{"formula": "SnMoTi2", "sg": "Ama2", "xc": "DFT-PBEsol", "minimum optical phonon frequency ω_min at the Γ point (imaginary modes negative) [1/cm]": 87.01}
{"formula": "AlBNP", "sg": "Pmm2", "xc": "DFT-r2SCAN", "minimum optical phonon frequency ω_min at the Γ point (imaginary modes negative) [1/cm]": 274.3}
{"formula": "Ag4IrCu", "sg": "I422", "xc": "DFT-r2SCAN", "minimum optical phonon frequency ω_min at the Γ point (imaginary modes negative) [1/cm]": 33.55}
{"formula": "MnSn", "sg": "P213", "xc": "PET-OMat-S (machine-learned potential)", "minimum optical phonon frequency ω_min at the Γ point (imaginary modes negative) [1/cm]": 82.13}